| crystal | space group | case | method | remark | result | experiment |
|---|---|---|---|---|---|---|
| CoNiGeSi | Pm | -1.6% uniaxial strain along [100] | PBEsol | - | density of states within about 0.2 eV of the Fermi energy 0.326 states/eV per atom; strain energy 1.038 meV/atom; longitudinal stress in uniaxial tension (+) or compression (−) -1.558 GPa | - |
| Na2CrO2 | Immm | - | optB88-vdW | - | density of states within about 0.2 eV of the Fermi energy 0.576 states/eV per atom; spin polarization P close to the Fermi level 75.30 %; highest spin magnetic moment among all atomic sites 3.083 Bohr magnetons | - |
| Nb3V2N5 | Amm2 | +1% biaxial strain in the (100) plane | PBEsol | - | density of states within about 0.2 eV of the Fermi energy 0.159 states/eV per atom; strain energy 4.481 meV/atom; direction-averaged in-plane stress σip (positive for tension) 7.481 GPa | - |
| hexagonal WC | - | +3% biaxial strain in the (0001) plane, other dimensions held | PBEsol | - | density of states within about 0.2 eV of the Fermi energy 0.170 states/eV per atom; avg. Fermi velocity vF 4.855 10⁵ m/s; strain energy 53.06 meV/atom; direction-averaged in-plane stress σip (positive for tension) 25.15 GPa | - |
| A15 V3Sn | - | +1.5% biaxial strain in the (001) plane | BLYP | - | density of states within about 0.2 eV of the Fermi energy 1.438 states/eV per atom | - |
| InBSb2 | P-4m2 | +2% biaxial strain in the (001) plane | PBE | doubtful | density of states within about 0.2 eV of the Fermi energy 0.126 states/eV per atom | - |
| trigonal BaSi2 | P-3m1 | - | PBE | - | density of states within about 0.2 eV of the Fermi energy 0.334 states/eV per atom; avg. Fermi velocity vF 5.755 10⁵ m/s; total energy with respect to the Pnma structure 18.35 meV/atom | - |
| Ta2AsP | P-6m2 | +2% uniaxial strain along [11-20] | PBEsol | - | density of states within about 0.2 eV of the Fermi energy 0.161 states/eV per atom; strain energy 4.154 meV/atom; longitudinal stress in uniaxial tension (+) or compression (−) 4.001 GPa | - |
| Cu6ZnBi | Pmm2 | +2% biaxial strain in the (010) plane | r2SCAN | - | density of states within about 0.2 eV of the Fermi energy 0.275 states/eV per atom; strain energy 3.264 meV/atom; direction-averaged in-plane stress σip (positive for tension) 1.868 GPa | - |
| In2NSb | R-3m | - | revPBE+D3(BJ) | - | density of states within about 0.2 eV of the Fermi energy 0.430 states/eV per atom; avg. Fermi velocity vF 6.926 10⁵ m/s | - |
| ThRu3Si2 | P6/mmm | - | r2SCAN | - | density of states within about 0.2 eV of the Fermi energy 0.544 states/eV per atom | - |
| Pd | Fm-3m | - | r2SCAN | - | density of states within about 0.2 eV of the Fermi energy 2.059 states/eV per atom; avg. Fermi velocity vF 2.915 10⁵ m/s; Voigt–Reuss–Hill shear modulus 40.92 GPa; modulus of elasticity (Hill average) 114.4 GPa; C11 214.1 GPa; C12 171.6 GPa | shear modulus 44 GPa (fcc), Young's modulus 123 GPa (fcc), C11 227.1 GPa (fcc, 298 K), C12 176 GPa (cubic, single crystal, 298 K, adiabatic) |
| Ge | Ia-3 | at 8 GPa | rSCAN | - | density of states within about 0.2 eV of the Fermi energy 0.131 states/eV per atom; H − H_diamond 84.75 meV/atom | - |
| NbReS4 | P-6m2 | - | r²SCAN+rVV10 | - | density of states within about 0.2 eV of the Fermi energy 0.570 states/eV per atom; spin polarization P close to the Fermi level 15.15 %; highest spin magnetic moment among all atomic sites 0.304 Bohr magnetons | - |
| SnReS4 | P-6m2 | - | PBEsol | - | density of states within about 0.2 eV of the Fermi energy 0.389 states/eV per atom | - |
| GdYAs2 | R-3m | - | PBEsol | - | density of states within about 0.2 eV of the Fermi energy 0.112 states/eV per atom; spin polarization P close to the Fermi level 19.51 %; highest spin magnetic moment among all atomic sites 6.956 Bohr magnetons | - |